Calculated properties

| formula | symmetry | theory | result |
|---|---|---|---|
| hexagonal ErZnIn | P6_3/mmc | DFT (r2SCAN) | reflectance (λ = 450 nm) 45 %; reflectance (λ = 550 nm) 42 %; reflectance (λ = 633 nm) 50 %; reflectance (λ = 650 nm) 53 % |
| TaNbAuZn | Cmm2 | DFT (r2SCAN) | principal EFG component V_zz at the Ta site 11.2 ×10²¹ V/m²; (V_xx − V_yy)/V_zz at the Ta site 0.09; magnitude of C_Q(Ta) 855 MHz; max. NQR freq. (Ta) 183 MHz; principal EFG component V_zz at the Nb site 4.10 ×10²¹ V/m²; (V_xx − V_yy)/V_zz at the Nb site 0.48 |
| orthorhombic CsBa2BiO5 | Immm | DFT (r2SCAN) | effective electron mass in the a direction 0.62 m_e; electron effective mass along [001] 0.68 m_e; effective mass of electrons along the crystallographic b axis 1.9 m_e |
| monoclinic Sc2Hf3Zr2 | C2/m | DFT (r2SCAN) | heat of formation 0.06 eV/atom |
| monoclinic HgCrIrO6 | C2 | DFT (r2SCAN) | mean Bader charge on mercury atoms 1.25 e; mean Bader charge on chromium atoms 2.06 e; mean Bader charge on iridium atoms 2.21 e; mean Bader charge on oxygen atoms -0.92 e |
| rhombohedral Tb7CoI12 | R-3 | r2SCAN+rVV10 | basal-plane hole effective mass 2.6 m_e; hole effective mass along the c axis 2.4 m_e |
| SrAu2In3 | C2/m | DFT (r2SCAN) | heat of formation -0.52 eV/atom |
| orthorhombic NaGaCl4 | P2_12_12_1 | r2SCAN+rVV10 | effective electron mass in the a direction 0.56 m_e; effective mass of electrons along the crystallographic b axis 0.58 m_e; electron effective mass along [001] 0.62 m_e |
| orthorhombic ZnPd2PtO6 | Cmmm | DFT (r2SCAN) | number of electrons in occupied 2p states per O atom 4.9; occupied O 2p band center relative to the Fermi level -4.84 eV |
| tetragonal Ca2RhAg | P4/mmm | DFT (r2SCAN) | interband imaginary permittivity ε″ at 0.5 eV 52; interband imaginary permittivity ε″ at 0.75 eV 54; interband imaginary permittivity ε″ at 1 eV 60; interband imaginary permittivity ε″ at 1.25 eV 33; interband imaginary permittivity ε″ at 1.5 eV 20; interband imaginary permittivity ε″ at 2 eV 9.0 |
| tetragonal Sc2PtSn | P4/mmm | DFT (r2SCAN) | number of electrons in occupied 3d states per Sc atom 1.8; occupied Sc 3d band center relative to the Fermi level -2.60 eV; number of electrons in occupied 5d states per Pt atom 9.0; occupied Pt 5d band center relative to the Fermi level -3.91 eV; number of electrons in occupied 5s states per Sn atom 1.5; occupied Sn 5s band center relative to the Fermi level -7.86 eV |
| trigonal BaSrCoF6 | P-31c | r2SCAN+U | principal EFG component V_zz at the F site 4.65 ×10²¹ V/m²; (V_xx − V_yy)/V_zz at the F site 0.21 |
| C8H7CuIN3 | P-1 | hybrid DFT (HSE06) | computed E_g (direct) 2.67 eV; computed SOC-corrected band gap 2.57 eV; computed minimum vertical band gap in the presence of SOC 2.62 eV |
| orthorhombic La6CuGa5 | Cmmm | DFT (r2SCAN) | interband imaginary permittivity ε″ at 0.5 eV 44; interband imaginary permittivity ε″ at 0.75 eV 28; interband imaginary permittivity ε″ at 1 eV 40; interband imaginary permittivity ε″ at 1.25 eV 43; interband imaginary permittivity ε″ at 1.5 eV 34; interband imaginary permittivity ε″ at 2 eV 23 |
| monoclinic La2NiAu2 | C2/m | DFT (r2SCAN) | shear elastic modulus 20.2 GPa; Young's modulus 55.5 GPa; Poisson's ratio (μ) 0.38; volumetric mass density 10 g/cm³; bulk modulus (K) 74.7 GPa; elastic anisotropy (universal index) 0.42 |
| trigonal Y2H2IBr3 | P3m1 | hybrid DFT (HSE06) | computed electronic band gap 4.07 eV |
| δ-Cd(IO3)2 | - | r2SCAN+rVV10 | hole DOS effective mass 7.9 m_e; effective density of states at the valence band edge at 300 K 5.6e+20 cm⁻³; energy separation ΔE to the next valence band 0.00 eV |
| rhombohedral MgHf2Rh4Zn | R-3m | DFT (r2SCAN) | mean Bader charge on magnesium atoms 1.59 e; mean Bader charge on hafnium atoms 1.70 e; mean Bader charge on rhodium atoms -1.31 e; mean Bader charge on zinc atoms 0.25 e |
| hexagonal Hf4SiC2P | P-6m2 | DFT (r2SCAN) | number of electrons in occupied 5d states per Hf atom 3.0; number of electrons in occupied 3p states per Si atom 2.8; occupied Si 3p band center relative to the Fermi level -2.86 eV; number of electrons in occupied 2p states per C atom 3.3; occupied C 2p band center relative to the Fermi level -3.49 eV; number of electrons in occupied 3p states per P atom 3.8 |
| ZrTiF6 | R-3m | r2SCAN+U | average spin moment per Ti atom including induced moments 2 Bohr magnetons |
| triclinic LaZr9O20 | P1 | DFT (r2SCAN) | mean atomic volume 11.9 Å^3/atom |
| tetragonal MoIrZn2 | P4mm | DFT (r2SCAN) | unscreened intraband plasma energy 4.74 eV; unscreened plasma energy (minimum over polarisation directions) 4.27 eV; lowest bulk plasmon energy 14.91 eV; absorptance averaged over the solar spectrum in the opaque limit 46 %; visible light transmittance of a 10 nm film 14 %; spectral width of the hyperbolic regime 0.00 eV |
| Sc5N4 | R-3m | DFT (r2SCAN) | bulk modulus K 154 GPa |
| rhombohedral Ba3Cr(BO3)3 | R-3 | r2SCAN+U | mean atomic volume 13.2 Å^3/atom |